| formula | symmetry | theory | remark | result |
|---|---|---|---|---|
| Mg₃Sc₂GeS₄(201) slab | No. 12 | r²SCAN | - | ionization energy 4.26 eV |
| CaLa₂Cu₂Zn₄ | No. 65 | PBEsol | - | V/N 20.9 Å^3/atom |
| Fe₉Al₂B₉ | No. 63 | r²SCAN | - | energy above the lowest-energy combination of other phases 4 meV/atom; density of states at the Fermi level 0.31 per eV per atom |
| TaTeS | P-3m1 | optB86b-vdW | - | theoretical density 8.10 g/cc; energy above the lowest-energy combination of other phases 91 meV/atom; density of states at the Fermi level 1.17 per eV per atom |
| BaSrC3 | C2/m | r²SCAN | - | V/N 18.9 Å^3/atom |
| Sr₂Ce₂O₅ | No. 63 | r2SCANh | - | computed energy band gap 1.33 eV |
| Ga6SnO10F2 | C2/m | rev-vdW-DF2 | - | magnetic moment per atom 0.00 μ_B/atom |
| AgCu₂VO₄(111̄) slab | No. 15 | r²SCAN | may be polar | surface energy σ 0.43 J/m2 |